[DFT (r2SCAN)] Cd2Se8Si3 (P-4): crystallographic density D_x = 4.44 g cm⁻³, energy above the convex hull of competing phases = 27 meV/atom, E_coh = 3.37 eV/atom
[DFT (r2SCAN)] CaGe38Se32TcTe8 (P1): crystallographic density D_x = 5.16 g cm⁻³, energy above the convex hull of competing phases = 96 meV/atom, E_coh = 3.36 eV/atom
[r²SCAN+rVV10] ordered RbIn3W0.5Mo11.5Se5S7 (Pm): crystallographic density D_x = 6.23 g cm⁻³, energy above the convex hull of competing phases = 44 meV/atom, E_coh = 4.81 eV/atom
[r²SCAN+rVV10] KSbTe2Zr2 (P-3m1): crystallographic density D_x = 5.71 g cm⁻³, energy above the convex hull of competing phases = 25 meV/atom, E_coh = 4.49 eV/atom, total DOS at the Fermi energy = 0.34 per eV per atom
[hybrid DFT (HSE06)] BLa7O48Sb8Ti8 (P3): crystallographic density D_x = 5.29 g cm⁻³, energy above the convex hull of competing phases = 39 meV/atom
[DFT (r2SCAN)] Co3Nb6NiSi2 (R-3m): crystallographic density D_x = 8.15 g cm⁻³, energy above the convex hull of competing phases = 73 meV/atom, E_coh = 5.92 eV/atom, total DOS at the Fermi energy = 0.86 per eV per atom
[r²SCAN+D4] ZnMoTeO6 (P21212): crystallographic density D_x = 5.38 g cm⁻³, energy above the convex hull of competing phases = 7 meV/atom [experiment: density = 5.3 g/cm³ (orthorhombic, directly measured, not from cell)]
[DFT (r2SCAN)] AlC3Nb4 (P63/mmc): crystallographic density D_x = 6.95 g cm⁻³, energy above the convex hull of competing phases = 12 meV/atom, E_coh = 7.17 eV/atom, total DOS at the Fermi energy = 0.28 per eV per atom [experiment: density = 6.98 g/cm³]
[DFT (r2SCAN)] Ca2Ge4Zr3 (P41212): crystallographic density D_x = 5.53 g cm⁻³, E_coh = 4.89 eV/atom, total DOS at the Fermi energy = 0.521 per eV per atom
[r²SCAN+rVV10] ordered PbMg0.5Zn3.5SnO4 (P1), non-spin-polarized: crystallographic density D_x = 6.79 g cm⁻³, E_coh = 3.81 eV/atom, total DOS at the Fermi energy = 0.111 per eV per atom
[DFT (r2SCAN)] Ruddlesden–Popper Sr3Ti2O7 (I4/mmm): crystallographic density D_x = 5.05 g cm⁻³, energy above the convex hull of competing phases = -2 meV/atom, E_coh = 6.27 eV/atom
[r²SCAN+rVV10] Sc4Sr3Zn10 (P-6m2): crystallographic density D_x = 4.68 g cm⁻³, energy above the convex hull of competing phases = 15 meV/atom, E_coh = 2.67 eV/atom, total DOS at the Fermi energy = 0.58 per eV per atom